Simulation summary

We ran RPBE on r2SCAN geometries on the recoil ejection of Ir from the surface of adsorbate-free Ir(111) (kick along the outward normal to the outermost Ir, 9 Ir-Ir bonds to the surface, 0.76 nm² cell at 0 K) (remark: the same calculation in r2SCAN missed its lab check on differences between elements' cohesive energies) and found that its energy required to fully detach neutral Ir without re-optimisation of any atomic positions is 8.05 eV.
When one Sb adatom on Si(111):Cl (one Cl on each surface Si) is calculated with GGA-PBEsol (remark: not checked against measurements; the adatom is metastable, as it's lower once it enters or rearranges the surface), the Ead, free-atom reference (negative for exothermic adsorption) is -0.062 eV.
We ran PBEsol at r2SCAN's lattice on a B–N defect pair (B_Ga–N_i) in GaN (charge +3, Cs symmetry, local vibrational mode: the 2nd highest of 13) and found that its ω_harm is 1159 cm^-1.
We ran r2SCAN on r2SCAN+rVV10 geometries on the reaction W-O + NH3 → W-NH2 + H-O of one molecule with one W-O bond in amorphous phase of WO3 (attack on W bonded to 6 O, cleaving one 1.83 Å bond to O that bridges 2 W at 112°, site chosen for low product energy) (remark: barely checked against measurements; a learned potential made the glass; other bonds change too; its cells are open ones, with large voids; probably about 0.2 eV too low, to judge by coupled cluster on molecules; the search is unsure in glasses with a metal; the attacked bond doesn't fully break) and found that its ETS (vs. free gas + empty glass) is 0.19 eV and its energy barrier relative to the most stable pre-reaction complex at the bond is 1.40 eV.
We ran LAK on r2SCAN geometries on Zn2SnO4 (P4122) with In on 12.5% of the Zn sites (3.1×10²¹ cm⁻³) (periodic array of neutral dopants, site beside 4 O, at the undoped r2SCAN lattice, site symmetry 2, no spin-orbit coupling) (remark: the same calculation in HSE06 missed its lab check; another form is close in energy, and other methods may prefer it; the Fermi level is uncertain) and found that its Fermi level position above the VBM is 3.865 eV and its blue shift of the absorption edge is 1.600 eV.
We ran HSE on Ag replacing Hf (Ag_Hf) in monoclinic HfO2 (charge -2, spin 1/2, about C1 symmetry, nucleus: O with 3 Hf at 2.08 to 2.20 Å and 1 Ag at 2.13 Å, 2.13 Å from the atom with the most spin) and found that its ¹⁷O Fermi contact term is -38.1 MHz, its ¹⁷O anisotropic hfi parameter (A∥ − a)/2 is -12.8 MHz, its ¹⁷O nuclear quadrupole coupling e²Qq/h is -1.31 MHz, its quadrupolar asymmetry parameter ηQ is 0.22, its integrated spin magnetization in the atom's Voronoi volume is 0.072 electrons and its s-orbital spin population in the atom's PAW sphere is 0.005 electrons.
When a C atom (in a molecule with no bond to the surface; bonded to 2 H, N and C; one of 4 alike) of intact adsorbed Zr(NEtMe)4 on β-Si3N4(0001) with 6.0 NH2 and 6.0 NH per nm² (coverage 0.67 per nm²) is calculated with PBEsol ΔSCF on r2SCAN+rVV10 geometries (remark: not checked against measurements), the core-level C 1s binding-energy shift relative to C bonded to 2 H, N and C in gaseous Zr(NEtMe)4 is -0.62 eV.
We ran LAK on r2SCAN geometries on an O atom (bonded to 1 In and 2 Zn at 1.92 to 2.05 Å) in amorphous In-Zn oxide (In:Zn = 1:2) (defect-free, quenched sample 4) (remark: such values missed their lab check; a learned potential made the glass) and found that its electric quadrupole coupling constant C_Q of the O-17 nucleus is 4.92 MHz.
We ran r2SCAN ΔSCF on r2SCAN+rVV10 geometries on a V atom (in C6H18N3V; bonded to 3 N, and to O of the surface) of the adsorbed product of the step O-H* + V(NMe2)4 → O-V(NMe2)3* + HNMe2 on α-cristobalite SiO2(101) with 4.9 Q³ silanols/nm² (areal coverage of 0.61 per square nanometer) (remark: its lab check passed, but had no case like this; its calibration, in a metal, may not carry over; the product may have lower forms; about the mean of a spin-split line; less sure for a transition metal in a compound) and found that its V 2p3/2 BE (vs. E_vac of the adsorbate-free surface, one-point calibration to experiment) is 520.11 eV.
We ran DD-PBE0 on HSE06 geometries on a P–P defect pair (P_Si–P_Si) in sinoite (Si2N2O) (charge +1, spin 1/2, about C1 symmetry, nucleus: P with 1 O at 1.50 Å and 3 N at 1.66 Å, part of the defect, 3.44 Å from the atom with the most spin) (remark: this charge is never the stable one) and found that its integrated spin magnetization in the atom's Voronoi volume is 0.012 electrons.
We ran ωB97M-V/C-PCM//B3LYP-D4 on H2PO4⁻-induced Si–O bond scission in Si(CH3)2(OH)–OSiH3 (low-k OSG cluster model) in aqueous solution (microsolvated by 3 extra waters, 1 mol/L etchant, associative route) (remark: this method missed its lab check) and found that its Gibbs energy change ΔG for forming the prereaction complex from the separated reactants at 25 °C is 10.4 kJ mol⁻¹, its G_rel of the 1st intermediate (adduct, T = 25 °C, referenced to separated reactants) is 97.7 kJ mol⁻¹, its G(TS2) − G(separated reactants) for H transfer at 25 °C is 107.1 kJ mol⁻¹, its G_rel of intermediate 2 (adduct, 25 °C, reference: reactants at infinite separation) is 67.7 kJ mol⁻¹, its relative Gibbs energy of TS3 (Si-O scission, 25 °C, separated reactants = 0) is 86.8 kJ mol⁻¹ and its relative free energy of the product complex (PC) at 25 °C, with the sum of the isolated reactants set to zero is 17.8 kJ mol⁻¹.
We ran HSE on Ga on Zr's site next to a vacancy of O in monoclinic ZrO2 (P21/c) (charge +2, spin 1/2, on the O site with 3 Zr at a mean 2.09 Å, about C1 symmetry, nucleus: Zr with 7 O at 2.04 to 2.28 Å, 4.7 Å from the atom with the most spin) (remark: the isotropic part lacks core polarization) and found that its ⁹¹Zr anisotropic hyperfine coupling constant b (A∥ = a + 2b) is -1.29 MHz.